Calculated properties

fluorinated monoclinic HfO2(001), with 7.6 bridging F per nm², Mo atom (in F5Mo; bonded to 5 F, and to O of the surface) of reacted MoF6 (split into F5Mo (on Hf and O) and F (on Hf)), coverage 0.95 per nm²
functional: HSE06 ΔSCF on r2SCAN+rVV10 geometries
remark: not checked against measurements; one of several forms of this termination; the surface is metastable, as it has a lower form; other products may be lower; less sure, as electrons probably drifted into a level that the hole pulls down; less sure for a transition metal in a compound
Mo 3d5/2 binding energy shift relative to Mo bonded to 6 F in gas-phase MoF<sub>6</sub>: -2.65 eV